Computed values

Ga8GdRu4 (space group I4/mmm)
functional: DFT-PBEsol
magnetization M: 0.53 μB per atom

NbS3TeV (space group P3m1)
functional: PBE+D3(BJ)
magnetization M: 0.13 μB per atom

O6RuSr2Ti (space group P4/mmm), at 4.5 GPa
functional: DFT-r2SCAN
magnetization M: 0.20 μB per atom

iron metagermanate (space group C2/c), +1.5% biaxial strain in the (001) plane
functional: HSE03
magnetization M: 0.80 μB per atom

Rb4S4V (space group P-43m), +1% biaxial strain in the (110) plane
functional: DFT-PBE
magnetization M: 0.11 μB per atom

YVAs2 (space group P4/mmm), +3% biaxial strain in the (001) plane
functional: DFT-PBEsol
magnetization M: 0.00 μB per atom

MnNi2Zn (space group Pmmm), +3% shear strain between [010] and [100]
functional: r²SCAN+rVV10
magnetization M: 1.18 μB per atom

O4TiV (space group Pmn2_1), +2.25% shear strain between [001] and [100]
functional: PBE+U
magnetization M: 0.17 μB per atom

AuCrO2 (space group R-3m), on the lattice of AgCrO2
functional: PBE0
magnetization M: 0.75 μB per atom

Fe2NiPt (space group P2/m), +1.5% uniaxial strain along [010]
functional: DFT (LDA)
magnetization M: 1.56 μB per atom

Al4LuNi (space group Cmcm)
functional: DFT-PBE
magnetization M: 0.00 μB per atom

AuCrS2 (space group R3m)
functional: DFT-PBE
magnetization M: 0.75 μB per atom

Fe4Mn (space group Fmmm)
functional: DFT-PBEsol
magnetization M: 1.86 μB per atom

EuGd4GeSi2 (space group I4/mcm)
functional: PBE+U
magnetization M: 4.73 μB per atom

FeNi3Pd2 (space group P4mm)
functional: DFT-PBEsol
magnetization M: 0.89 μB per atom

CrSbO4 (space group Cmcm)
functional: DFT-HSE06
remark: not the ground state
magnetization M: 0.50 μB per atom

BFePt (space group Fmmm)
functional: DFT (LDA)
magnetization M: 0.75 μB per atom

BiLa2O6Ru (space group Fm-3m)
functional: DFT-PBE
magnetization M: 0.10 μB per atom

FeNi3Pd3Ti (space group P-4m2)
functional: DFT-PBEsol
magnetization M: 0.63 μB per atom

MnTe2Zn (space group R-3m), +2.4% uniaxial strain along [0001]
functional: WC
magnetization M: 0.91 μB per atom

Ge2Te5V2 (space group P-3m1), -1.5% biaxial strain in the (0001) plane
functional: DFT (LDA)
magnetization M: 0.45 μB per atom

Cd4Cr6O13 (space group I-43m)
functional: DFT-r2SCAN
magnetization M: 0.78 μB per atom

O8TiV2W (space group C2/m), +3% uniaxial strain along [100]
functional: DFT-PBEsol
magnetization M: 0.31 μB per atom

OsCo (space group Pm-3m)
functional: SCAN
magnetization M: 0.99 μB per atom

MgO3Ru (space group C2/c)
functional: DFT-PBEsol
magnetization M: 0.39 μB per atom

FeLa4Mn3Si4 (space group Pmm2)
functional: LAK
magnetization M: 0.79 μB per atom

CoCu (space group Cmmm), at 10 GPa
functional: DFT (LDA)
magnetization M: 0.81 μB per atom

CoMo2NiSi2 (space group R-3m)
functional: DFT-PBEsol
remark: doubtful
magnetization M: 0.30 μB per atom

CoGdPd12 (space group Fm-3c)
functional: PBE+U
magnetization M: 0.17 μB per atom

Ba2MgNi4Ge4 (space group Cmcm)
functional: DFT-PBE
magnetization M: 0.00 μB per atom

Ca3FeO6Ru (space group R-3c)
functional: DFT-r2SCAN
magnetization M: 0.55 μB per atom

CrF3 (space group R-3c), spins ferromagnetic
functional: DFT-HSE06
magnetization M: 0.75 μB per atom